Calculations on diffusion of interstitial P in TiAl (titanium aluminide) (space group P4/mmm, No. 123) (slowest axis, ∥ (001) plane) with r2SCAN + harmonic transition-state theory (remark: not checked against measurements; run without spin, though r2SCAN would give the crystal moments; most of the impurity would be trapped at vacancies, so a measured diffusivity would be lower) yield a log10 of the diffusivity in m²/s (100 °C) of -28.8, a log10 of the diffusivity in m²/s (400 °C) of -18.5, a log10 of the diffusivity in m²/s (800 °C) of -13.7, an activation energy of diffusion (Arrhenius slope at 400 °C) of 1.72 eV and a log10 of the diffusion prefactor D0 in m²/s (400 °C) of -5.6.
With r2SCAN, we obtain for defect complex of an oxygen vacancy and an added hydrogen atom near the a-HfO2/a-In3GaZn2O8 heterointerface (a-In3GaZn2O8 side of interface 1, d = 1.2 Å) (remark: one site in one model; the defect moves or rebonds away from this site; a lower structure may be missing; the passivant doesn't stay bonded at the defect; a nearby site is lower; a lower state of another sort isn't counted; includes a wider rearrangement of the stack; its depth differs with its charge; not checked against measurements) a binding energy (positive if bound) relative to interstitial H 6.3 Å into the amorphous In3GaZn2O8 (Fermi level at the VBM of amorphous In3GaZn2O8) of -1.74 eV.
With LAK on r2SCAN geometries, we obtain for an O atom (bonded to 3 Ga; 2.86 Å from the defect) at interstitial H (charge +1; as a hydroxyl; nearest metals Ga at 2.5 Å, Ga at 2.5 Å, Ga at 2.7 Å, Ga at 3.3 Å and Ga at 3.5 Å) in amorphous ternary oxide containing indium and gallium in a mole ratio of 1 to 2 (remark: such values missed their lab check; a learned potential made the glass) a quadrupole coupling C_Q of ¹⁷O of 4.93 MHz.
With optB88-vdW//r2SCAN+rVV10, we obtain for an inhibitor layer of pyrrole (bound by pyrrole → C4H4N* + H*, opening a bond of the surface) on amorphous Si3N4 with 4.3 NH2 and 4.3 NH per nm² (1.16 nm² cell) (remark: r2SCAN+rVV10 missed its lab check on layers' densities and losses; one more molecule would fit; one patch of a glass that a learned potential made; sensitive to the site; the slab has a lower form; this layer may not form) a saturation coverage (until sites run out or further molecules gain over 1.4 eV less than the first) of 1.7 molecules per nm².